Q: What does r2SCAN+SOC give for LuAgSn (P6<sub>3</sub>mc)?
A: The computed band gap is 0.00 eV.

Q: What does hybrid DFT (HSE06) give for a (1 0 0)-oriented InGaNSb surface (Pmn2<sub>1</sub>) (7.6 Å film)?
A: The electron affinity is 3.85 eV.

Q: What does DFT-PBEsol give for HfZrTiNi<sub>4</sub>P<sub>4</sub> (Pm)?
A: The energy of formation is -1.06 eV/atom.

Q: What does MS0 give for a Cl dopant on a Br site (Cl<sub>Br</sub>) (site 2 of 2) in Tl<sub>2</sub>InBiBr<sub>6</sub> (R3) (1 in 18) (remark: doubtful: it includes the strain energy of another functional's geometry)?
A: The substitution energy is -0.25 eV.